Formula & Case & Method & Remark & Initial-state oxygen 1s core-electron binding energy minus its mean value in the film without defects [eV] & ΔE$_{B}$(O 1s, initial state) with respect to the same site in the defect-free cell [eV] \\
\hline
amorphous form of InGaZnO$_{4}$ & O atom (bonded to 2 In and 1 Zn; 3.02 Å from the defect) at an O vacancy holding one H (charge -1; as H on metal; the missing O was bonded to 2 In and 2 Zn; nearest metals In at 2.0 Å, Zn at 2.0 Å, In at 2.5 Å, Zn at 2.8 Å and Ga at 3.6 Å) & r²SCAN & not checked against measurements; a learned potential made the glass; it may ionize in a larger cell; metals trap two of the electrons, and in HSE06 such forms are almost never as stable as charge +1; without the cell's charged background, about 0.2 eV higher per unit of positive charge; with the core hole its sign may differ & -0.39 & 0.11 \\